Simulation summary

Compound, Symmetry, Theory, ΔHf [eV/atom], experiment
KScO2, R-3m, r²SCAN+rVV10, -3.09, -
lanthanum trifluoride, "Pmmn, orthorhombic", HSE06, -4.25, LaF3 (P-3c1): formation enthalpy = -4.56 eV/atom (298 K)